Compound, Symmetry, Theory, Result
CsRbSiSeS2, C2/m, r2SCAN+rVV10, mean Bader charge on cesium atoms 0.81 e; mean Bader charge on rubidium atoms 0.83 e; mean Bader charge on silicon atoms 2.56 e; mean Bader charge on selenium atoms -1.33 e; mean Bader charge on sulfur atoms -1.44 e
K3WF8, Cmc21, r2SCAN+U, mean Bader charge on potassium atoms 0.90 e; mean Bader charge on tungsten atoms 3.18 e; mean Bader charge on fluorine atoms -0.74 e
SrCaAgZn, F-43m, r2SCAN, mean Bader charge on strontium atoms 1.26 e; mean Bader charge on calcium atoms 1.31 e; mean Bader charge on silver atoms -1.39 e; mean Bader charge on zinc atoms -1.17 e
SrAuScSe3, P21/m, r2SCAN, mean Bader charge on strontium atoms 1.52 e; mean Bader charge on gold atoms -0.16 e; mean Bader charge on scandium atoms 1.81 e; mean Bader charge on selenium atoms -1.06 e
Sr6PdSb2, P-62m, r2SCAN+rVV10, mean Bader charge on strontium atoms 1.21 e; mean Bader charge on palladium atoms -2.93 e; mean Bader charge on antimony atoms -2.18 e
BaSrAuGe2Si, Fmmm, r2SCAN, mean Bader charge on barium atoms 1.28 e; mean Bader charge on strontium atoms 1.40 e; mean Bader charge on gold atoms -1.01 e; mean Bader charge on germanium atoms -0.66 e; mean Bader charge on silicon atoms -0.36 e
C12H8N2O4Pd, P21/c, r2SCAN+rVV10, mean Bader charge on nitrogen atoms -1.29 e; mean Bader charge on hydrogen atoms 0.12 e; mean Bader charge on palladium atoms 0.89 e; mean Bader charge on carbon atoms 0.45 e; mean Bader charge on oxygen atoms -1.18 e
Cu3Si (tricopper silicide), P63/mmc, r2SCAN, mean Bader charge on copper atoms -0.02 e; mean Bader charge on silicon atoms 0.06 e
NiAl2S4, P4122, r2SCAN, mean Bader charge on nickel atoms 0.89 e; mean Bader charge on aluminum atoms 2.35 e; mean Bader charge on sulfur atoms -1.40 e
SrAu2Ge2, P4/nmm, r2SCAN, mean Bader charge on strontium atoms 1.45 e; mean Bader charge on gold atoms -0.84 e; mean Bader charge on germanium atoms 0.11 e
Y5Ir2Te2, Cmce, r2SCAN+rVV10, mean Bader charge on yttrium atoms 1.63 e; mean Bader charge on iridium atoms -2.59 e; mean Bader charge on tellurium atoms -1.48 e
Ti8C3O3N, R-3m, r2SCAN, mean Bader charge on titanium atoms 1.57 e; mean Bader charge on carbon atoms -2.10 e; mean Bader charge on oxygen atoms -1.48 e; mean Bader charge on nitrogen atoms -1.81 e
ordered Cs0.5Rb0.5AlF4, R-3, r2SCAN, mean Bader charge on cesium atoms 0.95 e; mean Bader charge on rubidium atoms 0.94 e; mean Bader charge on aluminum atoms 2.61 e; mean Bader charge on fluorine atoms -0.89 e
LaNi2Bi2, P4/nmm, r2SCAN, mean Bader charge on lanthanum atoms 1.52 e; mean Bader charge on nickel atoms -0.39 e; mean Bader charge on bismuth atoms -0.37 e
Hf2Zn2Al, Cmmm, r2SCAN, mean Bader charge on hafnium atoms 1.04 e; mean Bader charge on zinc atoms -0.96 e; mean Bader charge on aluminum atoms -0.16 e
FeP4O11 (iron(II) ultraphosphate), P-1, r2SCAN+U, mean Bader charge on iron atoms 1.61 e; mean Bader charge on phosphorus atoms 3.88 e; mean Bader charge on oxygen atoms -1.56 e
Fe2MoAl, Fm-3m, r2SCAN, mean Bader charge on iron atoms -0.74 e; mean Bader charge on molybdenum atoms 0.04 e; mean Bader charge on aluminum atoms 1.44 e
CuAl2AsSe2, I-4m2, r2SCAN, mean Bader charge on copper atoms 0.41 e; mean Bader charge on aluminum atoms 2.15 e; mean Bader charge on arsenic atoms -2.10 e; mean Bader charge on selenium atoms -1.30 e
Cs2ZnSiTe4, Fddd, r2SCAN+rVV10, mean Bader charge on cesium atoms 0.80 e; mean Bader charge on zinc atoms 0.57 e; mean Bader charge on silicon atoms 0.97 e; mean Bader charge on tellurium atoms -0.78 e
Zr2TaFe, P4mm, r2SCAN, mean Bader charge on zirconium atoms 0.56 e; mean Bader charge on tantalum atoms -0.05 e; mean Bader charge on iron atoms -1.06 e
Mg5Cu4Ag, P4/mmm, r2SCAN, mean Bader charge on magnesium atoms 1.55 e; mean Bader charge on copper atoms -1.58 e; mean Bader charge on silver atoms -1.43 e
PdPt6Sn, P4/mmm, r2SCAN, mean Bader charge on palladium atoms 0.16 e; mean Bader charge on platinum atoms -0.24 e; mean Bader charge on tin atoms 1.30 e
PaN, Fm-3m, r2SCAN, mean Bader charge on protactinium atoms 1.82 e; mean Bader charge on nitrogen atoms -1.82 e
Rb2Al(IO3)6, R-3, r2SCAN, mean Bader charge on rubidium atoms 0.90 e; mean Bader charge on aluminum atoms 2.61 e; mean Bader charge on iodine atoms 2.74 e; mean Bader charge on oxygen atoms -1.16 e